* amorphous InGaZnO₄ with 6.9 OH/nm², reaction O-H* + Si2Cl6 → O-Si(SiCl3)Cl2* + HCl (first ligand exchange; SiCl3 = trichlorosilyl), 1.16 nm² supercell: HSE06-D3(BJ)//r2SCAN+rVV10 (remark: r2SCAN+rVV10 missed its lab check on barriers; a barrierless path may exist; a more strongly bound state lies off this path; one patch of a glass that a learned potential made) barrier height referenced to the adsorbed state 0.37 eV, overall barrier height, largest energy difference between any state and a later, higher one, counting desorption 0.46 eV
* orthorhombic Hf₀.₅Zr₀.₅O₂ sandwiched between two TiN(111) electrodes with 5.6 extra O/nm², model's 28 Zr atoms bonded to seven O in the orthorhombic Hf0.5Zr0.5O2 in a stack: PBEsol on r2SCAN geometries (remark: atoms' shifts narrowly missed their lab check; one small model of the interface; the oxide has a head-to-head domain wall; the shift's zero is unsure by a few tenths of an eV) mean initial-state Zr 3d binding-energy shift (relative to the mean line 3 to 5.5 Å from the metal in the orthorhombic Hf0.5Zr0.5O2) -0.07 eV, lowest initial-state Zr 3d binding-energy shift (relative to the mean line 3 to 5.5 Å from the metal in the orthorhombic Hf0.5Zr0.5O2) -0.50 eV, highest initial-state Zr 3d binding-energy shift (relative to the mean line 3 to 5.5 Å from the metal in the orthorhombic Hf0.5Zr0.5O2) 0.12 eV
* SiClCH₃(ads) → CH₃(ads) + SiCl(ads) on TaSi₂(10-12) with Si termination: optB88-vdW//rev-vdW-DF2 (remark: the same calculation in rev-vdW-DF2 missed its lab check; a lower path, on which other bonds change too, may exist) activation energy from the adsorbed reactant 1.35 eV
* the gas-phase reaction CrO2Cl2 → CrO2Cl + Cl: a collision-limit estimate on r2SCAN-D4//PBE0-D3(BJ) (remark: not checked against measurements) log10 of the upper-bound first-order rate constant (s⁻¹) in the high-pressure limit at 200 °C -19.1, log10 of the upper-bound first-order rate constant (s⁻¹) in the high-pressure limit at 300 °C -12.8, log10 of the upper-bound first-order rate constant (s⁻¹) in the high-pressure limit at 400 °C -8.3
* gas-phase dissociative electron attachment e⁻ + SiH2(SiMe3) → SiH(SiMe3)⁻ + H: r2SCAN-D4//ωB97X-D3(BJ) (remark: not checked against measurements) thermochemical threshold Eth(0 K) 1.66 eV
* amorphous SiOCN with 11% H (modelled as Si40O40N18C10H14), reaction Si-O + HF → Si-F + H-O of one molecule with one Si-O bond, at one 1.62 Å bond picked as typical, with the attacked Si bonded to 3 O and 1 N, and the leaving O to 2 Si at an angle of 120° to the bond: transition-state theory on r2SCAN+rVV10 (remark: not checked against measurements; the glass is a bond-switching model; the attacked bond doesn't fully break; a higher saddle may lie on the way; no tunnelling or back reaction) base-10 logarithm of the ZPE-inclusive rate prefactor in s⁻¹ at 900 °C 11.6
* the aqueous equilibrium [Cu(H2O)6]²⁺ + H3SiO4⁻ ⇌ [Cu(H3SiO4)(H2O)5]⁺ + H2O, ligand, in any protonation state: silicate: PBE0-D3(BJ)/SMD//B3LYP-D4 with no outer waters (remark: the same calculation in ωB97M-V/SMD missed its lab check; the method's mean absolute error on like measurements is 8.8 log units) log10 of the complex formation constant at 25 °C 13.0
* Al3 Sc1, non-close-packed step running along [11-2] on the (111) surface, L12 structure, unreconstructed, one layer high, from the vicinal (132) surface with terraces 5.8 Å wide, lowest-energy edge termination in PBEsol at midway chemical potentials, whose least coordinated atom is Sc with 6 neighbours, with 0.33 more Sc atoms per period than the crystal and its terraces would have: GGA-PBEsol (remark: the same calculation in r2SCAN+rVV10 missed its lab check) ledge energy per edge period with μ at the mean of its pure-element bounds 1304 meV, formation energy per unit length of step edge (chemical potentials centered between the pure-element bounds) 130.7 meV/Å, formation energy per step period at the chemical potential of elemental aluminum 1618 meV, formation energy per step period at the chemical potential of elemental scandium 991 meV
* C₃H₆NO₂S⁻ = C₃H₅NO₂S²⁻ + H⁺ in water, ligand, in any protonation state: L-cysteinate: ωB97M-V/C-PCM//B3LYP-D4 with no outer waters and a literature proton hydration energy (remark: the same calculation in ωB97M-V/SMD missed its lab check) ionisation constant pKa at 25 °C 14.9
* amorphous In-Ga-Zn oxide (In:Ga:Zn = 2:1:2), O atom (neighbours Zn at 1.91 Å (which has 4 O), In at 2.14 Å (5 O), In at 2.21 Å (6 O), Zn at 2.24 Å (5 O)), defect-free, quenched sample 2, 1 eV broadening, energy scale calibrated to ZnO's measured peak: r2SCAN with half a core hole (remark: not checked against measurements; a learned potential made the glass) σ_peak (O K-edge absorption, 1st of 2 peaks) 1.09 Mb, σ_peak (O K-edge, 2nd of 2 peaks) 0.93 Mb
* aqueous-phase scission of the Si-C linkage by HF₂⁻ in the Si(OSiH₃)(OH)₂-CH₃ cluster representing an organosilicate low-κ dielectric, 3 extra explicit H2O, [etchant] = 1 M, associative pathway: PBE0-D3(BJ)/SMD//B3LYP-D4 (remark: this method missed its lab check) G_rel of the reactant complex (RC) at 25 °C, with the infinitely separated reactants set to zero 11.3 kJ mol⁻¹, free energy of TS1 (Si–F formation with H transfer) relative to the isolated reactants at 25 °C 101.5 kJ mol⁻¹, Gibbs free energy of the intermediate (adduct) relative to the separated reactants at 25 °C 54.4 kJ mol⁻¹, ΔG of TS2 vs. separated reactants (Si–C cleavage + H transfer, 25 °C) 158.3 kJ mol⁻¹, Gibbs free energy of the product complex relative to the separated reactants at 25 °C -80.5 kJ mol⁻¹
* reaction MoCp(CO)2* → Mo(CO)2* + (Cp)* on Mo(111): rev-vdW-DF2 (remark: DFT didn't follow the whole path) dTS(Mo-C), breaking bond 2.29 Å, ν_imag of the transition state (magnitude, slab frozen) 46 1/cm, Q_ads^TS (Bader, net) -2.04 e, zero-point energy correction to the forward activation energy 0.06 eV
* Al1 Rh1 (Pm-3m), O bound to the Rh vacancy: PBEsol on rescaled r2SCAN geometries (remark: not checked against measurements) common logarithm of the vacancy content per matrix atom that puts half of the O in O–vacancy complexes at 100 °C -34.2, common logarithm of the vacancy content per matrix atom that puts half of the O in O–vacancy complexes at 400 °C -19.2, common logarithm of the vacancy content per matrix atom that puts half of the O in O–vacancy complexes at 800 °C -12.3
* bare Ir(111), C atom (bonded to 3 F and C; C-F 1.34 to 1.35 Å, C-C 1.53 Å) of intact adsorbed hexafluoroacetylacetone (enol), coverage 0.98 per nm²: r2SCAN+rVV10 z coordinate relative to the highest non-hydrogen atom of the slab without adsorbate 3.2 Å
* reaction [RhCl(CO)2]2(g) + SiHCl3(g) + 2 H2(g) → Rh2Si(s) + 4 CO(g) + 5 HCl(g): RPBE//rev-vdW-DF2 (remark: this method missed its lab check, putting depositions too far uphill) electronic contribution to the reaction energy 3.35 eV, reaction free energy ΔG(T = 200 °C, pi = 1 bar for each gas) -0.26 eV, reaction free energy ΔG(T = 300 °C, pi = 1 bar for each gas) -0.96 eV, reaction free energy ΔG(T = 400 °C, pi = 1 bar for each gas) -1.65 eV
* gaseous Si(NC4H8)(OMe)3, NC4H8: pyrrolidino: PBE0-D3(BJ) dipole moment 1.23 D, highest occupied molecular orbital (HOMO) energy -6.19 eV, calculated HOMO/LUMO gap, ΔEH-L 5.98 eV, ZPE 654.0 kJ mol⁻¹, standard absolute molar entropy, 298 K 533 J/(mol K), harmonic ν̃ of the most intense IR band 1154 1/cm